[DFT (PBEsol)] SrScAgSSe₂ in Cmcm: heat of formation = -1.47 eV per atom
[HSE06 hybrid DFT] B4P3As in P3m1: computed Eg = 1.74 eV